Simulation summary

Q: What does PBE+D3(BJ) give for ZrMo2O8 in P-3m1 (+1.5% biaxial strain in the (0001) plane)?
A: The lattice constant a is 6.013 angstrom, the mass per unit volume is 3.955 g/cm^3, the average nearest-neighbor distance is 1.794 angstrom, the shortest Zr–X distance (X in the first shell) is 2.093 angstrom, the longest Zr bond length in the first coordination shell is 2.093 angstrom and the strain perpendicular to the (0001) plane is -5.444 %.
As measured, unstrained ZrMo2O8 (monoclinic, C2/c) has a density of 4.771 g/cm³ (powder, X-ray density, X-ray diffraction).

Q: What does DFT (PBEsol) give for ordered Si$_{2.5}$Ge$_{0.5}$C$_{2}$ in #8?
A: The lattice constant a is 10.79 angstrom, the cell parameter along the b axis is 3.158 angstrom, the lattice parameter c is 8.026 angstrom, the mass per unit volume is 3.627 g/cm^3, the average nearest-neighbor distance is 1.941 angstrom and the conventional unit cell angle β is 119.1 °.

Task: estimate the DFT (PBE) result for zinc-blende GaN (external pressure of 4.5 GPa).
Answer: lattice constant a 4.512 angstrom, mass per unit volume 6.056 g/cm^3 and average nearest-neighbor distance 1.954 angstrom
In experiments on GaN (zincblende, F-43m) at ambient pressure, a = 4.503 Å (300 K) and the density is 6.095 g/cm³.

Task: estimate the DFT (PBEsol) result for Mn$_{3}$Ni$_{3}$Sn$_{2}$ in #38 (-2.4% (001) biaxial strain).
Answer: lattice constant a 4.100 angstrom, cell parameter along the b axis 5.209 angstrom, lattice parameter c 9.572 angstrom, mass per unit volume 9.395 g/cm^3, average nearest-neighbor distance 2.495 angstrom and shortest Ni–X distance (X in the first shell) 2.480 angstrom

Q: What does r2SCAN+D3(BJ) give for TaWS4 in P-6m2?
A: The lattice constant a is 3.245 angstrom, the lattice parameter c is 12.29 angstrom, the mass per unit volume is 7.303 g/cm^3, the average nearest-neighbor distance is 2.435 angstrom, the shortest S–X distance (X in the first shell) is 2.421 angstrom and the longest S bond length in the first coordination shell is 2.448 angstrom.

Task: estimate the DFT (PBEsol) result for vacancy-ordered double perovskite Cs$_{2}$HfI$_{6}$.
Answer: lattice constant a 11.52 angstrom, mass per unit volume 5.236 g/cm^3, average nearest-neighbor distance 3.105 angstrom, shortest Hf–X distance (X in the first shell) 2.828 angstrom and longest Hf bond length in the first coordination shell 2.828 angstrom
As measured, Cs2HfI6 (Fm-3m) has a = 11.609 Å (K2PtCl6 type).

Q: What does DFT (PBE) give for BaMnCu$_{9}$P$_{4}$ in #12?
A: The lattice constant a is 23.56 angstrom, the cell parameter along the b axis is 3.853 angstrom, the lattice parameter c is 9.752 angstrom and the conventional unit cell angle β is 94.80 °.

Task: estimate the DFT (PBE) result for ordered Sn$_{1.5}$Ge$_{0.5}$SiN$_{4}$ in #6 (+2% (100) biaxial strain).
Answer: lattice constant a 8.266 angstrom, cell parameter along the b axis 3.268 angstrom, lattice parameter c 8.516 angstrom, mass per unit volume 4.999 g/cm^3, average nearest-neighbor distance 1.865 angstrom and shortest N–X distance (X in the first shell) 1.740 angstrom